| Formula | Space group | Theory | Result |
|---|---|---|---|
| Cr3Pt12In | P4/mmm | r²SCAN | number of electrons in occupied 3d states per Cr atom 4.9; occupied Cr 3d band centre relative to EF -2.09 eV; number of electrons in occupied 5d states per Pt atom 9.0; occupied Pt 5d band centre relative to EF -3.55 eV; number of electrons in occupied 5s states per In atom 1.1; occupied In 5s band centre relative to EF -6.69 eV |
| Ba3Ag2In3 | C2/m | r²SCAN | number of electrons in occupied 5p states per In atom 2.7; occupied In 5p band centre relative to EF -1.34 eV |